With rev-vdW-DF2, we obtain for CH3C(CH)C(CH2)CH3 adsorbed on Ru(10-15) a minimum adsorbate–surface C–Ru distance of 2.11 Å, a minimum adsorbate–surface H–Ru distance of 1.77 Å, a C–H bond distance in the adsorbate of 1.25 Å and a longest C-C bond length in the adsorbate of 1.52 Å.